First-principles data

crystal	case	functional	remark	result
reaction of the OH⁻ anion with Si(GeH3)(OH)2–GeH3 (model compound for SiGe) that cleaves the Si–Ge linkage in water	no further explicit waters, etchant at 1 mol/L, associative path	PBE0-D3(BJ)/SMD//B3LYP-D4	this method missed its lab check; with so few waters the barrier may be far off; ωB97M-V's barriers for Ge and SiGe are far above those from measured etch rates	Δ‡G at 25 °C (greatest increase from the reactants or any preceding local minimum) 60.5 kJ mol⁻¹; log10 of the pseudo-first-order Eyring rate constant per bond in s⁻¹ at 25 °C and 1 mol/L etchant 2.2
Ge–Si bond scission in aqueous Ge(SiH3)2(OH)-SiH3, a molecular model of SiGe, by H2O with the aid of H3PO4	3 further explicit waters, etchant at 1 mol/L, direct path with no adduct	PBE0-D3(BJ)/SMD//B3LYP-D4	this method missed its lab check; ωB97M-V's barriers for Ge and SiGe are far above those from measured etch rates	Δ‡G at 25 °C (greatest increase from the reactants or any preceding local minimum) 162.8 kJ mol⁻¹; log10 of the pseudo-first-order Eyring rate constant per bond in s⁻¹ at 25 °C and 1 mol/L etchant -15.7
aqueous oxidation of the Ge-Si bond of Ge(OH)2-Si on an edge of a ten-atom cage cut from silicon and capped with H, as on a (100) face, with Si elsewhere (a cluster model of SiGe) by peracetic acid	3 further explicit waters, etchant at 1 mol/L, multistep oxidation	r²SCAN-D4/SMD//B3LYP-D4	this method missed its lab check; ωB97M-V's barriers for Ge and SiGe are far above those from measured etch rates	Δ‡G at 25 °C (greatest increase from the reactants or any preceding local minimum) 86.1 kJ mol⁻¹; log10 of the pseudo-first-order Eyring rate constant per bond in s⁻¹ at 25 °C and 1 mol/L etchant -2.3
aqueous cleavage of the Si-O bond of Si(OH)3-OAs(OH)2 (a cluster model of arsenic-doped oxide) by OH⁻ with N(CH3)4⁺	3 further explicit waters, etchant at 1 mol/L, its parts already together, associative path	r²SCAN-D4/SMD//B3LYP-D4	this method missed its lab check	Δ‡G at 25 °C (greatest increase from the reactants or any preceding local minimum) 43.4 kJ mol⁻¹; log₁₀(k_TST/s⁻¹) per bond (25 °C, [preassociated etchant] = 1 M) 5.2
SiH(SiH3)(OH)-H + F⁻ (aqueous Si-H cleavage, Si cluster model)	3 further explicit waters, etchant at 1 mol/L, associative path	DLPNO-CCSD(T)/CBS//B3LYP-D4 plus ωB97M-V/SMD solvation	this method missed its lab check	Δ‡G at 25 °C (greatest increase from the reactants or any preceding local minimum) 93.5 kJ mol⁻¹; log10 of the pseudo-first-order Eyring rate constant per bond in s⁻¹ at 25 °C and 1 mol/L etchant -3.6
the aqueous oxidation of the Si-Si bond of Si(OH)2-Si on an edge of a ten-atom cage cut from silicon and capped with H, as on a (100) face (a cluster model of silicon) by ClO⁻	3 further explicit waters, etchant at 1 mol/L, one-step oxidation	r²SCAN-D4/SMD//B3LYP-D4	this method missed its lab check; only the oxidant's O transfer was searched, and its Cl transfer may be much faster	Δ‡G at 25 °C (greatest increase from the reactants or any preceding local minimum) 27.9 kJ mol⁻¹; log10 of the pseudo-first-order Eyring rate constant per bond in s⁻¹ at 25 °C and 1 mol/L etchant 7.9
H3PO4-induced Mo–N bond rupture in the oxidized molybdenum nitride surface model MoO2(OH)-NHMoO2OH under aqueous conditions	3 further explicit waters, etchant at 1 mol/L, an alternative to the lowest path found, a path on which the metal first binds the new group	r²SCAN-D4/SMD//B3LYP-D4	this method missed its lab check; rough, as a constrained structure stands in for a saddle; the metal has fewer neighbors than in many solids, so may react far more easily than its film; the metal may hold too few waters; ωB97M-V's barriers on metals are below measured ones; forms with a further bridge, which can be much lower, were left out	Δ‡G at 25 °C (greatest increase from the reactants or any preceding local minimum) 20.6 kJ mol⁻¹
H2O2/F⁻ oxidation of the Ge-H bond in the SiGe cluster model Ge(SiH3)3-H, in water	3 further explicit waters, etchant at 1 mol/L, its parts already together, one-step oxidation	LC-ωPBE-D3(BJ)/SMD//B3LYP-D4	this method missed its lab check; B3LYP-D4 and ωB97M-V disagree, so the saddle may be misplaced; ωB97M-V's barriers for Ge and SiGe are far above those from measured etch rates	Δ‡G at 25 °C (greatest increase from the reactants or any preceding local minimum) 181.2 kJ mol⁻¹; log₁₀(k_TST/s⁻¹) per bond (25 °C, [preassociated etchant] = 1 M) -18.9